Calculated properties

| Formula | System | Theory | Remark | Energy change from the stoichiometric interface (relative to F2 at 0 K, uncorrected) [eV per F added] |
|---|---|---|---|---|
| (0001)-oriented wurtzite Al0.67Sc0.33N between shorted (111)-oriented platinum electrodes | 8 cation planes thick, ordered alloy with zigzag chains of the rarer cation, fcc Pt strained to fit the film, single domain, with 1/3 F added for each outermost cation at its top interface, polarized away from the top interface | spin-polarized r2SCAN+rVV10 on geometries relaxed without spin | not checked against measurements; an interface reacted; includes any change in the interface's reconstruction | -2.46 |